Calculated properties

r2SCAN meta-GGA predicts that HfNbC2 (#123) (face: (2 1 0)) has a surface energy γ of the (210) face with its energetically favored termination of 2.28 J/m².